Calculated properties

crystal & space group & method & C$_{44}$ [GPa] & Poisson's ratio from the Hill-averaged bulk and shear moduli & polycrystalline longitudinal elastic wave velocity v$_{l}$ [km s⁻¹] & shear sound speed (polycrystalline) [km s⁻¹] & Debye characteristic temperature from elastic data [K] \\
\hline
Pb2SnMgTe4 & R-3m & SevenNet-0 (machine-learned potential) & 33.67 & 0.280 & 3.138 & 1.734 & 180.4 \\
rhombohedral ordered Hf$_{0.25}$Zr$_{0.75}$S$_{1.5}$Se$_{0.5}$ & R$\bar{3}$m & PBEsol & 26.63 & 0.231 & 4.026 & 2.381 & 275.6 \\